Simulation summary

rev-vdW-DF2 run on H2O adsorbed on Mo(110) precovered with 1.1 PhMe per nm², surface cell area 1.75 nm² (remark: this method missed its lab check on clean surfaces; the clean surface's cell may differ in width) finished: change in adsorption energy from the clean surface (positive if weaker) = 0.05 eV
r²SCAN+rVV10//rev-vdW-DF2 run on (CH₃)₂NNH₂ coadsorbed with acac on Rh(111) (acac preadsorbed at 1.9 nm⁻²), 1.57 nm² cell, acac: acetylacetonate (remark: the same calculation in rev-vdW-DF2 missed its lab check on clean surfaces; the slab's lower magnetic state isn't used; the clean surface's cell may differ in width) finished: change in adsorption energy from the clean surface (positive if weaker) = -0.04 eV
rev-vdW-DF2 run on HCOO adsorbed on Ru(0001) precovered with 1.3 (Cp) per nm², 1.59 nm² cell (remark: this method missed its lab check on clean surfaces; the clean surface's cell may differ in width) finished: change in adsorption energy from the clean surface (positive if weaker) = -0.16 eV